PBEsol run on Ba-substituted m-phase HfO2 (P21/c) with a Ba cation fraction of 6.25% and a compensating O-vacancy fraction of 3.12%, lattice-matched to the polar phase's (111) plane under -2% biaxial strain, own minimum-energy orientation, cation disorder from a single Hf30Ba2O62 SQS (remark: not checked against measurements; the monoclinic phase is strongly distorted) finished: mean static relative permittivity at constant strain = 20.9, εzz(0) at fixed strain, z along the film normal, long axis ≈55° and twofold axis ≈55° from z, z within its acute angle = 20.4, ⟨ε∞⟩ = 4.90, lowest eigenvalue of the clamped static dielectric tensor = 16.3, intermediate principal static κ at fixed strain = 20.4, highest principal static k value at fixed strain = 25.9
PBEsol run on perovskite-type BaZrO3 co-doped on the Zr sublattice with 1 Mg and 1 W per 8 formula units, most stable configuration found, fully relaxed (zero stress), space group C2/m, a ≤ b ≤ c in pseudocubic setting, single domain, clamped, 0 K (remark: the same calculation in r2SCAN+rVV10 missed its lab check) finished: ⟨εs⟩ = 103, static dielectric tensor component εaa = 130, static dielectric constant along b = 130, static permittivity εc = 50.9
LDA run on rocksalt MgO with 2 Nb_Mg and 6 Li_Mg per 16 f.u., lowest arrangement found, stress-free, space group Fmmm, pseudocubic axes a ≤ b ≤ c, single domain at 0 K and fixed strain (remark: the same calculation in r2SCAN+rVV10 missed its lab check; r2SCAN+rVV10 misses the rise in permittivity seen in real (Be,Mg)O films) finished: ⟨εs⟩ = 14.6, static dielectric tensor component εaa = 13.7, static dielectric constant along b = 15.0, static permittivity εc = 15.0
LDA run on monoclinic HfO2, space group P21/c, with Y on 6.25% and W on 3.12% of cation sites, σ = 0, single SQS configuration, Hf29Y2WO64 finished: mean static relative permittivity at constant strain = 18.0, lowest eigenvalue of the clamped static dielectric tensor = 14.5, intermediate principal static κ at fixed strain = 18.8, highest principal static k value at fixed strain = 20.8
PBEsol run on perovskite BaTiO3 with 1 Zn for Ti and 1 O vacancy in 8 formula units, lowest arrangement found, stress-free, space group Cm, pseudocubic axes a ≤ b ≤ c, single domain at 0 K and fixed strain (remark: the same calculation in r2SCAN+rVV10 missed its lab check; the cell is polar, so this may be a frozen ferroelectric's response) finished: ⟨εs⟩ = 78.7, static dielectric tensor component εaa = 98.9, static dielectric constant along b = 98.9, static permittivity εc = 38.3
LDA run on anatase TiO2 with 1 Y for Ti and 1 interstitial Li in 16 formula units, lowest arrangement found, stress-free, space group P1, the ideal anatase cell's axes a ≤ b, single domain at 0 K and fixed strain (remark: the same calculation in r2SCAN+rVV10 missed its lab check; the cell is polar, so this may be a frozen ferroelectric's response) finished: ⟨εs⟩ = 55.7, static dielectric tensor component εaa = 58.1, static dielectric constant along b = 82.3, static permittivity εc = 26.7
r2SCAN run on m-HfO2 (space group P21/c) with substitutional La at 3.12% of cation sites and H at 1.56% of anion sites, σ = 0, single SQS configuration, Hf31LaO63H finished: mean static relative permittivity at constant strain = 18.0, lowest eigenvalue of the clamped static dielectric tensor = 14.9, intermediate principal static κ at fixed strain = 18.8, highest principal static k value at fixed strain = 20.3
PBEsol run on ZrO2 in the tetragonal P42/nmc structure with Nd replacing 6.25% of the cations, charge-balanced by vacancies on 1.56% of the O sites, lattice-matched to the polar phase's (001) plane under 0% biaxial strain, own minimum-energy orientation, cation disorder from a single Zr30Nd2O63 SQS (remark: the same calculation in r2SCAN+rVV10 missed its lab check) finished: mean static relative permittivity at constant strain = 45.6, ε⊥ at constant strain (4-fold axis in-plane) = 54.7, lowest eigenvalue of the clamped static dielectric tensor = 22.3, intermediate principal static κ at fixed strain = 50.1, highest principal static k value at fixed strain = 64.5
PBEsol run on Ti-doped tetragonal Hf0.25Zr0.75O2 (P42/nmc) with 6.25% of the cation sites substituted, σ = 0, single SQS configuration, Zr23Hf7Ti2O64 (remark: the same calculation in r2SCAN+rVV10 missed its lab check; the cell is held, and may deform if free) finished: mean static relative permittivity at constant strain = 60.5, lowest eigenvalue of the clamped static dielectric tensor = 19.9, intermediate principal static κ at fixed strain = 76.3, highest principal static k value at fixed strain = 85.5
HSE06 run on t-ZrO2 (P42/nmc) doped with N and Cl at 1.56% and 1.56% of the anion positions, respectively, Zr32O62NCl periodic cell, no epitaxial constraint, relaxed lattice (remark: the same calculation in r2SCAN+rVV10 missed its lab check; the tetragonal cell is distorted, and is tetragonal only on average; functionals disagree widely) finished: mean static relative permittivity at constant strain = 31.9, lowest eigenvalue of the clamped static dielectric tensor = 21.7, intermediate principal static κ at fixed strain = 34.0, highest principal static k value at fixed strain = 39.9
r2SCAN run on La,V-codoped polar orthorhombic Hf0.5Zr0.5O2 (Pca2₁) with 9.38% La and 9.38% V on the cation sites, σ = 0, single SQS configuration, Hf13Zr13La3V3O64 (remark: the polar phase is strongly distorted) finished: mean static relative permittivity at constant strain = 35.2, static dielectric tensor component ε11 at fixed strain, with 1 along the long axis a = 22.7, clamped static relative permittivity along b = 37.1, polar-axis (c) static dielectric constant, strain-clamped = 45.9
r2SCAN run on m-Hf0.5Zr0.5O2 (space group P21/c) with substitutional Y at 6.25% of cation sites and H at 3.12% of anion sites, σ = 0, single SQS configuration, Hf15Zr15Y2O62H2 finished: mean static relative permittivity at constant strain = 18.4, lowest eigenvalue of the clamped static dielectric tensor = 15.4, intermediate principal static κ at fixed strain = 19.2, highest principal static k value at fixed strain = 20.5